DFT results

Compound & Space group & Theory & Remark & E_form [eV atom⁻¹] \\
\hline
monoclinic Sr2ZnPbS4 & P2/m & rev-vdW-DF2 & doubtful: it includes the strain energy of another functional's geometry & -1.37 \\
tetragonal LuY3Ag2 & P4/mmm & r2SCAN & - & -0.20 \\